PET-MAD-S 1.6+D3(BJ) (machine-learned potential) gives monoclinic HfGeSi4N8 in #6 (remark: doubtful: the cell and its end members may not have kept one structure) a ΔE_mix vs. P21/m GeSi2N4 and P21/m HfSi2N4 of 37.01 meV per atom.